DFT results

Y3AuAl3Sn2 (No. 189), Mössbauer hyperfine parameters of 119Sn by DFT (r2SCAN) → δ(Sn) relative to CaSnO3 or SnO2 1.80 mm/s, Sn quadrupole splitting 1.31 mm/s, electric field gradient Vzz at Sn -15.8 ×10²¹ V/m², EFG asymmetry parameter η at the Sn site 0.00
ScHf2AuN (No. 123) by DFT (r2SCAN) → average interband ε₂ between 800 and 2500 nm 14
La4GaSn3 (No. 25) by DFT (r2SCAN) → bulk resistivity times mean free path along the axis where the product is largest 208 ×10⁻¹⁶ Ω m²
NiRh12Ir3 (No. 123) by DFT (r2SCAN) → orbital-resolved DOS at EF for Ni 3d (eV⁻¹ per Ni atom) 1.17, orbital-resolved DOS at EF for Rh 4d (eV⁻¹ per Rh atom) 1.05, orbital-resolved DOS at EF for Ir 5d (eV⁻¹ per Ir atom) 1.04
LaRh2AsP (P4/nmm) by DFT (r2SCAN) (remark: metallic, and in good metals electrons carry most of the heat) → B/G 2.17, vl 5.38 km s⁻¹, shear-wave speed cs 2.87 km s⁻¹, average sound velocity 3.21 km s⁻¹, TD 366 K, κ_min 0.91 W/m·K
NaLiCo2Cl6 (No. 15) by r2SCAN+U+rVV10 → average Bader volume of Na 8.7 Å³, average Bader volume of Li 3.8 Å³, average Bader volume of Co 13.0 Å³, average Bader volume of Cl 31.1 Å³
Ba2Au2Zn15 (No. 166) by DFT (r2SCAN) → bulk resistivity times mean free path along the axis where the product is largest 19.9 ×10⁻¹⁶ Ω m²
Li4Ba2GeSi (No. 25) by DFT (r2SCAN) → Li–Li nearest-neighbor distance 2.68 Å, shortest Li–Si bond length 2.68 Å, shortest Li–Ge bond length 2.70 Å, shortest Li–Ba bond length 3.40 Å
TaRhGe (P-6m2) by DFT (r2SCAN) → DOS at EF 0.21 per eV per atom
Tl2U3O8(TeO3)2 (P-1) by r2SCAN shifted to the HSE06 gap → refractive index extrapolated to infinite wavelength 1.98, high-frequency dielectric constant 3.94, 589 nm refractive index 2.04, long-wavelength Δn 0.112, birefringence at 589 nm 0.112, Abbe value 25
K3InSb2 (No. 72) by r2SCAN+rVV10 shifted to the HSE06 gap → refractive index na at 589 nm 3.10, refractive index n along [010] at λ = 589 nm 2.95, refractive index for 589 nm light polarised parallel to the c-axis 3.48
Y2B5 (No. 15) by DFT (r2SCAN) → bulk resistivity times mean free path along the axis where the product is largest 46.2 ×10⁻¹⁶ Ω m²